First-principles data

Compound	Space group	System	Method	Remark	Formation energy from the elements [eV per atom]
MoTi<sub>2</sub>S<sub>2</sub>Se<sub>4</sub>	P3m1	-	DFT (r2SCAN)	doubtful: it includes the strain energy of another functional's geometry	-1.05
Cd<sub>6</sub>OTe<sub>5</sub>	P3m1	-	MACE-MPA-0 (machine-learned potential)	-	-0.49
Cu<sub>3</sub>Li<sub>3</sub>P<sub>2</sub>S<sub>8</sub>	P1	-	PET-OMat-S (machine-learned potential)	-	-0.63
H<sub>4</sub>SnNI<sub>3</sub>	R3	-	PBEsol+D3(BJ)	-	-0.86
CuCoAgW	F-43m	-	DFT (LDA)	doubtful: it includes the strain energy of another functional's geometry	0.57
MoAg<sub>2</sub>Br<sub>6</sub>	R-3	-	SCAN+rVV10	doubtful: it includes the strain energy of another functional's geometry	-0.70
Hg<sub>2</sub>ZnAu<sub>2</sub>Y<sub>2</sub>	P-1	ordered, space group P-1, 75% unlike pairs	DFT-PBEsol	-	-0.60
CaGeTe2	P4/mmm	-	RPA@r²SCAN	-	-0.86
MoAu2	P6/mmm	-	MACE-MPA-0 (machine-learned potential)	-	0.33
InAuCu<sub>4</sub>	C2/m	-	DFT-PBEsol	-	-0.03
Al<sub>6</sub>Ga<sub>2</sub>Ru	P-62m	-	r²SCAN+rVV10	-	-0.20
Hf2SnV2Te10	P-3m1	-	PET-OMat-S (machine-learned potential)	doubtful: it includes the strain energy of another functional's geometry	-0.44
Pb<sub>4</sub>MgS<sub>3</sub>Se<sub>2</sub>	I4/mmm	-	hybrid DFT (HSE06)	-	-0.72
SnAl<sub>2</sub>MnO<sub>6</sub>	R3	-	GAM	-	-1.88
Mn3Sn	Fm-3m	-	BEEF-vdW	not the ground state	0.19
ZrAg<sub>2</sub>BaTeS<sub>2</sub>Se	P1	-	DFT (r2SCAN)	doubtful: it includes the strain energy of another functional's geometry	-1.16
Co<sub>2</sub>Ru<sub>2</sub>NbZr	Imm2	-	DFT (r2SCAN)	-	-0.14
CdBe<sub>2</sub>Se<sub>3</sub>	Cc	-	DFT-PBEsol	-	-0.68
Pb<sub>5</sub>SrTe<sub>6</sub>	C2/m	-	MS1	doubtful: it includes the strain energy of another functional's geometry	-0.61
AlGaNSb	P3m1	-	DFT (LDA)	-	-0.24
Al<sub>2</sub>MnV	P4/mmm	-	DFT (LDA)	-	-0.18
Zn<sub>2</sub>Ir<sub>2</sub>La	I4/mmm	-	SevenNet-l3i5 (machine-learned potential)	-	-0.37
C<sub>12</sub>H<sub>8</sub>N<sub>4</sub>O<sub>2</sub>	C2/m	-	DFT (LDA)	doubtful: it includes the strain energy of another functional's geometry	-0.10
Al<sub>2</sub>Hg<sub>2</sub>FeMn<sub>3</sub>	Fmmm	-	DFT (r2SCAN)	doubtful	0.00